First-principles data

an unsupported (100) nanosheet comprising 6 cationic layers of m-ZrO2 (P21/c) (relaxed in-plane lattice parameters, as-cut surface areas, clean surfaces) was studied in r²SCAN+rVV10 (remark: not checked against measurements), where its lower principal in-plane strain from the bulk's lattice (positive if tensile) equals -0.54 %, its higher principal in-plane strain from the bulk's lattice (positive if tensile) equals 0.57 % and its energy gained by relaxing the in-plane lattice equals 1.1 meV per cation.
the gas-phase reaction AuMe3(vtms) → AuMe3 + SiMe3(vinyl) (vtms: vinyltrimethylsilane) was studied in PBE0-D3(BJ), where its shortest Au-C distance to the leaving ligand in the reactant equals 2.310 Å, its longest Au-C distance to the leaving ligand in the reactant equals 2.331 Å, its total Wiberg-Mayer bond order to the leaving ligand equals 0.42, its Bader charge on the leaving ligand in the reactant equals 0.13 e and its electronic dissociation energy to unrelaxed fragments equals 135 kJ/mol.
Within PBE0-D3(BJ), the gas-phase reaction SiBr2Cl2 → SiBr2Cl + Cl (remark: not checked against measurements) is found to have a reaction enthalpy at 298 K of 431.7 kJ/mol and a reaction entropy at 298 K and 1 bar of 148 J/(mol K).
Within transition-state theory on optB88-vdW//r²SCAN+rVV10, MoF6 adsorbed on β-Si3N4(0001) slab carrying 6.0 OH and 6.0 NH surface groups per nm² (1.50 nm² periodic slab, gas held at 10 Pa) (remark: not checked against measurements; includes a surface proton's move; the slab has a lower form) is found to have a log10 of the equilibrium fractional coverage by the intact molecule, ignoring reactions (250 °C) of -7.4.
An O atom (neighbours Zn at 1.98 Å (which has 4 O), Zn at 1.99 Å (4 O), In at 2.10 Å (5 O), In at 2.38 Å (6 O); 2.43 Å from the defect) at an O vacancy (charge +1; the missing O was bonded to 1 In and 2 Zn; nearest metals Zn at 1.7 Å, Zn at 2.2 Å, In at 2.2 Å, Zn at 2.8 Å and In at 3.2 Å) in amorphous indium gallium zinc oxide with an atomic ratio of In:Ga:Zn = 1:1:2 was studied in LAK on r²SCAN geometries (remark: a learned potential made the glass; it may ionize in a larger cell; this form is never the stable one in HSE06), where its net s spin on the atom (in its PAW sphere) equals 0.004 electrons and its net p spin on the atom (in its PAW sphere) equals 0.040 electrons.
Within r2SCAN, a Si_3≡C• defect near the interface of SiO2 on the polar faces of 4H-SiC (0.8 Å into the 4H-SiC from interface 2, the C face, (000-1), of 4H-SiC against SiO2, total charge -1, reaction: C-H + H in a bond of the channel → bare C + H2) (remark: one path at one site in one model; the bonds that change differ from those named; an end point may not be fully relaxed; a higher saddle may be missing; more than one step, with one saddle converged; the reactants have a lower arrangement; the same calculation in HSE06 missed its lab check) is found to have a forward barrier of 0.55 eV.
the gas-phase dissociative ionization e⁻ + Fe(C4H6) → Fe⁺ + 1,3-C4H6 + 2 e⁻ (ligand: butadiene) was studied in CCSD(T)//ωB97X-D3(BJ) (remark: not checked against measurements; a ground state's spin is unsure), where its thermochemical threshold energy at 0 K equals 8.80 eV.
Within r²SCAN+rVV10, HNMe2 adsorbed on amorphous Si2N2O with 1.7 NH2, 3.4 OH and 3.4 NH per nm² (molecular adsorption, coverage 0.85 nm⁻²) (remark: one small patch, and a learned potential made the glass; the surface is metastable, as it has a lower form) is found to have a deformation energy of the surface of 0.36 eV, a deformation energy of the adsorbate of 0.01 eV, an interaction energy of the deformed adsorbate and surface of -1.16 eV and a nonlocal dispersion term of the adsorption energy of -0.20 eV.
the surface step H2O* + Cl* ⟶ HCl* + OH* on tetragonal WSi2(112) terminated by Si was studied in RPBE//rev-vdW-DF2 (remark: not checked against measurements), where its reaction energy (each species adsorbed separately) equals 0.30 eV.
the gas-phase dissociative ionization e⁻ + Si2Cl6 → Si(SiCl3)Cl2⁺ + Cl + 2 e⁻ was studied in CCSD(T)//ωB97X-D3(BJ) (remark: not checked against measurements), where its thermochemical threshold energy at 0 K equals 12.14 eV.
Within r²SCAN + spin-orbit coupling + Boltzmann transport with a constant relaxation time, C36 NbZn2 in P63/mmc (r2SCAN structure) (remark: the same calculation in r2SCAN missed its lab check on Hall coefficients for a constant mean free path; the mean Hall coefficient's sign depends on the scattering that is assumed) is found to have an ordinary weak-field Hall coefficient at 295 K (negative if electron-like) (field along a) of -1.04 ×10⁻¹⁰ m³/C, an ordinary weak-field Hall coefficient at 295 K (negative if electron-like) (field along c) of -6.12 ×10⁻¹⁰ m³/C and an ordinary weak-field Hall coefficient at 295 K (negative if electron-like) (averaged over directions) of -2.73 ×10⁻¹⁰ m³/C.
A Cl atom occupying an O lattice site (Cl_{O}) in bixbyite In2O3 (ground-state structure at each charge state q) was studied in HSE06 (remark: not checked against measurements), where its lowest principal value of the elastic dipole (positive if it expands the crystal) (charge +1, Fermi level at the valence band top) equals 8.8 eV, its middle principal value of the elastic dipole (positive if it expands the crystal) (charge +1, Fermi level at the valence band top) equals 11.5 eV and its highest principal value of the elastic dipole (positive if it expands the crystal) (charge +1, Fermi level at the valence band top) equals 18.6 eV.
1/6[11-2](111) slip in Pd in Fm-3m (normal strain of +3% across the plane (positive = tensile), σ⊥ held at the resulting value and its work included) was studied in RPBE on r²SCAN geometries (remark: not checked against measurements), where its unstable stacking fault energy (relaxed only along the normal) equals 136 mJ/m² and its fault energy after the whole slip (relaxed only along the normal) equals 94.5 mJ/m².
anatase TiO2 with 1 Dy for Ti and 1 interstitial H in 8 formula units (lowest arrangement found, stress-free, space group P1, the ideal anatase cell's axes a ≤ b) was studied in r²SCAN+rVV10 (remark: not checked against measurements; the cell is polar, so this may be a frozen ferroelectric's response; includes local shifts around the defects), where its ionic polarization from formal charges equals 5.7 μC/cm².
O interstitial near the o-HfO2(100)/a-SiO2 interface (1.3 Å into the amorphous SiO2 from interface 1, bonded to 1 O + 1 Si at charge 0, bonded to 1 Hf + 1 Si at charge -2) was studied in TASK (remark: one site in one model; the same calculation in HSE06 missed its lab check), where its effective correlation energy U (charge -1) equals -1.13 eV.
a lone N ad-atom on Al(111) was studied in transition-state theory on RPBE with r²SCAN+rVV10's prefactor (remark: the same calculation in r2SCAN+rVV10 missed its lab check on barriers), where its rate per path of hopping in the easiest direction (25 °C) equals 1.0 s⁻¹, its rate per path of hopping in the easiest direction (100 °C) equals 450 s⁻¹, its rate per path of hopping in the easiest direction (250 °C) equals 490000 s⁻¹ and its rate per path of hopping in the easiest direction (400 °C) equals 2.3e+07 s⁻¹.
Within PBEsol, Al,Ga-codoped polar orthorhombic (Pca2_1) Hf0.5Zr0.5O2 with Al on 3.12% and Ga on 3.12% of the cation sites and compensating vacancies on 1.56% of the O sites (zero stress, single Hf15Zr15AlGaO63 SQS, homogeneous polarization switching via Pbcm, O ions crossing the cation planes) (remark: the same calculation in r2SCAN+rVV10 missed its lab check; real films switch at far lower fields) is found to have an intrinsic coercive field from the path's steepest slope (forward) of 16.5 MV/cm and an intrinsic coercive field from the path's steepest slope (backward) of 15.1 MV/cm.
Ni substituting for Si at the (011) twin boundary in MnP-type NiSi (most stable site, one antisite atom per 0.66 nm²) was studied in r2SCAN, where its shortest Ni-Si distance from the antisite atom equals 2.35 Å, its shortest Ni-Ni distance from the antisite atom equals 2.35 Å, its Bader charge of the Ni antisite atom equals -0.13 e, its Hirshfeld magnetic moment of the Ni antisite atom equals 0.00 μB and its Voronoi volume of the Ni antisite atom equals 12.6 Å³.
Within r²SCAN ΔSCF, a complex of an Al atom occupying a Si lattice site and a Ge atom occupying a Si lattice site (Al_{Si}–Ge_{Si}) in alpha-quartz SiO2 (charge -1, atom: Ge with 4 O at 1.70 to 1.76 Å, part of the defect) (remark: such values missed their lab check) is found to have a core-level Ge 2p binding-energy shift (relative to Ge on Si's site at charge 0) of -1.30 eV, an initial-state part of the Ge 2p shift (relative to Ge on Si's site at charge 0) of -1.30 eV and a final-state (screening) part of the Ge 2p shift (relative to Ge on Si's site at charge 0) of 0.00 eV.
the gas-phase reaction SnMe3(NH2) → SnMe2(NH2) + Me was studied in CCSD(T)//PBE0-D3(BJ), where its bond dissociation enthalpy at 298 K equals 283.6 kJ/mol.
Within DD-r²SCAN, N on C's site next to O on C's site in C in Fd-3m (in its lowest form at each charge) is found to have a lowest principal value of the elastic dipole (positive if it expands the crystal) (charge -1, Fermi level at the valence band top) of -8.6 eV, a middle principal value of the elastic dipole (positive if it expands the crystal) (charge -1, Fermi level at the valence band top) of 19.4 eV and a highest principal value of the elastic dipole (positive if it expands the crystal) (charge -1, Fermi level at the valence band top) of 27.8 eV.
Within CCSD(T)//ωB97X-D3(BJ), the gas-phase dissociative ionization e⁻ + Cu(NH2) → Cu⁺ + NH2 + 2 e⁻ (remark: not checked against measurements) is found to have a thermochemical threshold energy at 0 K of 10.39 eV.
Within a collision-limit estimate on PBE0-D3(BJ) with Lindemann falloff, the gas-phase reaction Al(Me-amd)I2 → Al(CH3NC(CH3)NCH2)I2 + H (Me-amd: N,N'-dimethylacetamidinate) (remark: not checked against measurements) is found to have a log10 of an upper bound on the rate constant in s⁻¹ (300 °C, in 100 Pa of N2) of -16.0.
the gas-phase dissociative ionization e⁻ + Ge(O)Me → GeO⁺ + CH3 + 2 e⁻ was studied in PBE0-D3(BJ)//ωB97X-D3(BJ) (remark: not checked against measurements), where its thermochemical threshold energy at 0 K equals 11.39 eV.
Within scalar-relativistic MP2, an isolated system of one neutral iodine atom and one neutral platinum atom (lowest-energy electronic solution found, vs. two non-interacting atoms) (remark: not checked against measurements) is found to have an interaction energy (0.45 Å apart) of 6143.7 eV, an interaction energy (0.5 Å apart) of 4441.1 eV, an interaction energy (0.7 Å apart) of 1439.8 eV, an interaction energy (0.8 Å apart) of 859.9 eV, an interaction energy (0.9 Å apart) of 534.2 eV and an interaction energy (1 Å apart) of 339.2 eV.
Within r²SCAN on r²SCAN+rVV10 geometries, a surface Ga atom (bonded to 4 O, and to C of the adsorbate; 0.9 Å below the adsorbate-free surface's top heavy atom) beside intact adsorbed MgCp2 on pristine am-InGaZnO4 surface (coverage 0.86 × 10¹⁴ cm⁻²) (remark: one small patch, and a learned potential made the glass; partly dissociated, with a bond stretched by over 18%; at best metastable, as a reacted form is lower) is found to have a Bader charge of Ga (ground state) of 1.81 e and a Bader charge of Ga (with the core hole, counting its charge) of 2.09 e.
Within ωB97M-V//ωB97X-D3(BJ), the reaction CHF2CH2⁺(g, rearranged) → C2H3F(g) + F⁺(g) (parent molecule: 2,2-difluoroethyl radical) (remark: not checked against measurements) is found to have a dissociation energy at 0 K of 12.25 eV.
Sb_Ir at the (111) intrinsic stacking fault in Ir in Fm-3m was studied in PBEsol on r²SCAN geometries (remark: not checked against measurements), where its segregation energy (on the site nearest the fault plane, negative if bound) equals -0.260 eV.
oxygen vacancy in amorphous In–Ga–Zn–O (In:Ga:Zn = 4:2:3) (simulation cell of 168 atoms, sample ID 3) was studied in HSE06 (relaxed in HSE06) + transition-state theory with r²SCAN prefactors (remark: a learned potential made the glass; not checked against measurements; corrected for the glass's own relaxation), where its log10 of the defect's diffusivity in cm²/s (at 100 °C, Fermi level at the conduction band minimum, with trapping at charge 0) equals -22.8, its log10 of the defect's diffusivity in cm²/s (at 200 °C, Fermi level at the conduction band minimum, with trapping at charge 0) equals -18.0, its log10 of the defect's diffusivity in cm²/s (at 300 °C, Fermi level at the conduction band minimum, with trapping at charge 0) equals -14.8 and its log10 of the defect's diffusivity in cm²/s (at 400 °C, Fermi level at the conduction band minimum, with trapping at charge 0) equals -12.6.
polar orthorhombic Hf0.5Zr0.5O2 (space group 29) with cation-site Al at 6.25% and compensating O vacancies on 1.56% of the O sublattice ((111) thin film, in-plane biaxial strain +2%, one Hf15Zr15Al2O63 quasirandom supercell, homogeneous ferroelectric switching along the polar/spacer layer-exchange path) was studied in r²SCAN+rVV10, where its mean travel of the anions relative to the cations equals 0.382 Å and its effective charge of an anion over its travel equals -1.95 e.
the gas-phase ion-pair formation e⁻ + Si(iPr)Cl2 → SiCl2⁻ + iPr⁺ + e⁻ was studied in ωB97M-V//ωB97X-D3(BJ) (remark: not checked against measurements), where its thermochemical threshold energy at 0 K equals 7.78 eV.
Within r²SCAN-D4//ωB97X-D3(BJ), the gas-phase ligand exchange Rh(acac)3 + BH3 → RhH(acac)2 + BH2OC(CH3)(CHC(CH3)(O)) (acac: acetylacetonate) (remark: not checked against measurements) is found to have a transition-state enthalpy at 298 K (relative to the separated reactants, singlet path, step 2 of 2) of -12.9 kJ/mol.